Simulation summary

r²SCAN gives AgPtSb (space group F-43m) a mean free path of electrons at room temperature of 3.568 nm.

GGA-PBEsol predicts that Ca3InO (space group Pm-3m) (remark: doubtful) has a mean free path of electrons at room temperature of 3.423 nm.

r²SCAN predicts that BaCa (space group Fd-3m) (remark: doubtful) has a mean free path of electrons at room temperature of 10.92 nm.

r²SCAN predicts that SrPtAs (space group P-6m2) has a mean free path of electrons at room temperature of 4.287 nm.

GGA-PBEsol predicts that BaPdAs (space group P-6m2) has a mean free path of electrons at room temperature of 4.897 nm.

r²SCAN gives BaSr2Mg (space group Fm-3m) a mean free path of electrons at room temperature of 9.299 nm.

r²SCAN gives NbCu2Ag (space group P4/mmm) a mean free path of electrons at room temperature of 4.208 nm.

r²SCAN gives Zr3Ir2NiZnAl2 (space group Amm2) a mean free path of electrons at room temperature of 4.677 nm.

GGA-PBEsol gives C15 HfNi2 (space group Fd-3m) a mean free path of electrons at room temperature of 2.758 nm.

GGA-PBEsol predicts that HfMgB4 (space group P6/mmm) (m/n superlattice, m = 1, n = 1) has a mean free path of electrons at room temperature of 29.25 nm.

r²SCAN gives CoSnSi (space group F-43m) a mean free path of electrons at room temperature of 8.086 nm.

r²SCAN predicts that Ta2WRu (space group Fm-3m) has a mean free path of electrons at room temperature of 35.08 nm.

r²SCAN gives SrAuSn (space group P6_3/mmc) (keeping the BaAuSn lattice) a mean free path of electrons at room temperature of 1.888 nm.

GGA-PBEsol predicts that MoPdZn2 (space group P4/mmm) (remark: doubtful) has a mean free path of electrons at room temperature of 6.535 nm.

GGA-PBEsol gives AuSb (space group Fm-3m) a mean free path of electrons at room temperature of 7.550 nm.

r²SCAN gives Ba2As (space group Fm-3m) a mean free path of electrons at room temperature of 5.959 nm.